DFT results

We ran LAK on TaNbW2Si8 (Cmmm) (Cmmm order with 50% unlike pairs) (remark: doubtful: it includes the strain energy of another functional's geometry) and found that its energy difference ΔE with respect to the Cmm2 arrangement having 50% dissimilar-atom pairs is 2.728 meV atom⁻¹.